r2SCAN predicts that a neutral missing O atom (V_O) (site 3 of 5) in orthorhombic NbBi3O7 (space group No. 20) (relative to the pure elements, supercell of 44 atoms) has an E_form of 3.40 eV.
HSE06 predicts that a (100)-oriented surface of tetragonal Pb2Pd (space group No. 140) (t_film = 17.2 Å) has a calculated band gap E_g of 0.00 eV. Experimentally, bulk Pb2Pd (C16, I4/mcm) has a band gap of 0 eV (a metal, no gap).
PET-MAD-S 1.6 (machine-learned potential) predicts that BaZn3Ga (space group I4mm) has a single-crystal elastic constant C44 of 29.19 GPa, a Poisson's ratio (Voigt–Reuss–Hill average) of 0.300, a v_L (polycrystal) of 3.477 km/s, a transverse acoustic velocity v_T in polycrystalline form of 1.857 km/s and an elastic-constant Debye temperature T_D of 221.4 K.
HSE06 gives a (11-20)-oriented surface of trigonal Ti2HfSiC4 (space group No. 156) (t_film = 8.4 Å) an E_surf of 1.87 J/m^2.
r2SCAN predicts that Pt replacing Si (Pt_Si) in A15 trimolybdenum silicide (on 1 of 8 sublattice sites) has an average DOS within approximately ±0.4 eV of the Fermi level of 0.482 states/eV per atom.
SG4 gives monoclinic Sr2N2F (space group No. 15) an average DOS within approximately ±0.2 eV of the Fermi level of 0.338 states/eV per atom.
rVV10 predicts that monoclinic V2NiSe6 (space group No. 12) has a calculated band gap E_g of 0.00 eV.
r2SCAN+rVV10 predicts that a (0001)-oriented surface of trigonal GaCo2Ge2 (space group No. 164) (t_film = 9.4 Å) has a WF of 4.79 eV.
PBEsol+D3 predicts that a (100)-oriented surface of perovskite bismuth indate (space group No. 33) (t_film = 11.9 Å) has a calculated band gap E_g of 2.37 eV.
r2SCAN gives a (101)-oriented surface of tetragonal Cu2CoSc3 (space group No. 123) (t_film = 9.0 Å) an average DOS within approximately ±0.2 eV of the Fermi level of 0.781 states/eV per atom, a spin polarization around the Fermi energy of -0.03 % and a maximum local spin moment of 1.158 Bohr magnetons.
r2SCAN gives a neutral missing Si atom (V_Si) in tetragonal AlBeNa4Si4O12Cl (space group No. 82) (relative to the pure elements, supercell of 46 atoms) an E_form of 15.86 eV.
PBEsol+DMFT gives orthorhombic Ni5Pt3 (space group No. 65) a maximum dynamically screened moment of a d shell in the paramagnetic state of 0.323 Bohr magnetons, a max. instantaneous d moment of 1.063 Bohr magnetons and a quasiparticle mass enhancement factor m*/m_b of 1.817.
HSEsol gives a (10-10)-oriented surface of trigonal CdCa2O3 (space group No. 164) (t_film = 11.7 Å) an ionization potential (IP) of 4.06 eV.
HSE06 gives monoclinic PbCaSr2Se4 (space group No. 10) an average electron effective mass of 0.30 m_0.
PBEsol gives Li replacing Ag (Li_Ag) in triclinic Ag2Au4Pd5 (space group No. 2) (on 1 of 6 sublattice sites) an average DOS within approximately ±0.4 eV of the Fermi level of 0.682 states/eV per atom.
MACE-MPA-0 (machine-learned potential) predicts that hexagonal TiZr5N6 (space group No. 174) has a transverse acoustic velocity v_T in polycrystalline form of 3.787 km/s and an elastic-constant Debye temperature T_D of 540.0 K.